Simulation summary

Formula	Space group	Method	Remark	Result
monoclinic CsLiCd3Te4	Cm, monoclinic	HSE	-	calculated band gap 1.86 eV
GdOsB4	Pbam	r²SCAN	-	formation energy -0.59 eV per atom
orthorhombic BeHF	Pmna, orthorhombic	r²SCAN+rVV10	-	formation energy -1.73 eV per atom
tetragonal AgFeS2	P-4m2, tetragonal	r²SCAN+rVV10	-	formation energy -0.39 eV per atom
orthorhombic KCrBr3	Pnma, orthorhombic	r²SCAN	-	volume 28.8 Å³ per atom
orthorhombic TlMnZrF7	Cmcm, orthorhombic	r²SCAN+U	the magnetic order is undecided	largest atomic moment 4.30 μB; magnetisation 0.38 T; lead of parallel spins over the best other order 0.0 meV per magnetic atom
triclinic Mg2(SO4)(TeO3)	P1, triclinic	r²SCAN	-	volume 14.1 Å³ per atom
rhombohedral Ge3B4O12	R3, rhombohedral	GGA-PBE	-	volume 29.7 Å³ per atom